compound; symmetry; system; method; remark; energy of formation [eV]
NbWS3Se; -; neutral Nb vacancy in a sheet, 36-atom cell, from the pure elements; PET-OMat-S (machine-learned potential); -; 6.46
LaAgO2; R-3m, No. 166; neutral Ag on the La site, 28-atom cell, from the pure elements; DFT (PBE); -; 9.59
In4GaAs2Sb3; Cm, No. 8; neutral In monovacancy (next to 1 As and 3 Sb), 30-atom cell, from the pure elements; DFT (PBEsol); -; 1.78
ilmenite-type LiNbO3; R-3; neutral Nb-on-Li antisite, 40-atom cell, from the pure elements; DFT (PBE); -; 2.82
InAlAsSb; R3m; neutral Sb-on-Al antisite, 28-atom cell, from the pure elements; DFT (PBEsol); -; 0.50
neighborite (NaMgF3); -; neutral F monovacancy (3-fold site), 40-atom cell, from the pure elements; r2SCAN meta-GGA; -; 7.18
HfSnO4; P2_1/m, No. 11; neutral O monovacancy (next to 1 Hf and 3 Sn), 24-atom cell, from the pure elements; DFT-LDA; -; 4.81
SnSi7C8; Pm; neutral C-on-Si antisite (site 5 of 7), 32-atom cell, from the pure elements; PBE+D3(BJ); doubtful: it includes the strain energy of another functional's geometry; 4.48
tetragonal WO3; P4/ncc; neutral O vacancy (next to 2 W), 32-atom cell, W-rich; r2SCAN meta-GGA; doubtful: the cell, or its vacuum, may be too small for this result; 1.69
Mg2ZnO3; Immm, No. 71; neutral Zn monovacancy, under +1.5% of biaxial strain in the (001) plane ({110} on the underlying cubic axes), 30-atom cell, from the pure elements; MACE-MPA-0 (machine-learned potential); -; 3.25
InAlS3; R-3, No. 148; neutral Al monovacancy, 30-atom cell, from the pure elements; DFT (PBE); -; 4.64
W3MoSSe7; P3m1; neutral S-on-Se antisite (site 7 of 7), 36-atom cell, from the pure elements; DFT (PBE); doubtful: it includes the strain energy of another functional's geometry; -0.41
NbSi2; P3212; neutral Nb vacancy, 27-atom cell, Nb-rich; PET-OMat-S (machine-learned potential); -; 4.11
Mn3PtNi2Sb3; P3m1; neutral Mn vacancy (next to 4 Ni), 36-atom cell, from the pure elements; DFT (PBEsol); -; 0.58
LiSbSe2; R-3m, No. 166; neutral Se monovacancy, 28-atom cell, from the pure elements; PBE+D4; -; 1.95
MoSeTe; P-6m2, No. 187; neutral H in an interstitial position, 24-atom cell, from the pure elements; PET-MAD-S 1.6 (machine-learned potential); doubtful: it includes the strain energy of another functional's geometry; 0.55
TiTaSi2; P-6m2; neutral Ta vacancy, 36-atom cell, from the pure elements; optB88-vdW; doubtful: it includes the strain energy of another functional's geometry; 1.38
alpha-Ga2O3; R-3c, No. 167; neutral Li in an interstitial position, 40-atom cell, O-rich; WC; doubtful: it includes the strain energy of another functional's geometry; 0.67
Sc6GaTe2; P-62m, No. 189; neutral Te on the Sc site (12-fold site), 27-atom cell, from the pure elements; r2SCAN meta-GGA; doubtful: it includes the strain energy of another functional's geometry; 0.44
ordered Si0.5Ge0.5; R3m, No. 160; neutral Ge monovacancy (next to 1 Ge and 3 Si), under +0.5% of biaxial strain in the (0001) plane ({111} on the underlying cubic axes), 32-atom cell, Si-rich; MACE-MPA-0 (machine-learned potential); -; 2.42
RuB2; Pmmn; neutral Ru vacancy, 24-atom cell, B-rich; AM05; doubtful: it includes the strain energy of another functional's geometry; 3.68
β-Ag2Te; P21/c; neutral Ag vacancy (10-fold site), 24-atom cell, Ag-rich; MACE-MPA-0 (machine-learned potential); -; 0.16
hexagonal Laves phase ZrAl2; -; neutral Al on the Zr site, 36-atom cell, Al-rich; WC; doubtful: it includes the strain energy of another functional's geometry; 0.51
Ga3SbAs2; P3m1, No. 156; neutral Sb monovacancy (site 1 of 2), 48-atom cell, from the pure elements; vdW-DF; doubtful: it includes the strain energy of another functional's geometry; 0.62
NbCo2; Fd-3m, No. 227; neutral Nb on the Co site, 24-atom cell, Co-rich; PET-OMat-S (machine-learned potential); -; 1.39
WSe2; -; neutral Se monovacancy in a sheet, 36-atom cell, W-rich; DFT (PBEsol); -; 1.94
Ga3AsSb2; P3m1, No. 156; neutral H in an interstitial position, 24-atom cell, from the pure elements; DFT-LDA; doubtful: it includes the strain energy of another functional's geometry; 0.87
WSeTe; P-6m2, No. 187; neutral W on the Te site, under -0.5% of biaxial strain in the (0001) plane, 24-atom cell, from the pure elements; rev-vdW-DF2; doubtful; 4.21
HfSnSi2O8; I-4m2; neutral Sn vacancy, 48-atom cell, from the pure elements; DFT (PBE); -; 11.68
In2GaAs2Sb; Cm; neutral Ga-on-Sb antisite, 30-atom cell, from the pure elements; PET-OMat-S (machine-learned potential); -; 1.29
WSiC2; P3m1, No. 156; neutral C on the Si site (site 2 of 2), 32-atom cell, from the pure elements; DFT (PBEsol); -; 3.78
MgZnO2; Pmn21; neutral Zn-on-Mg antisite, 32-atom cell, from the pure elements; PBE+D3(BJ); doubtful: it includes the strain energy of another functional's geometry; 2.37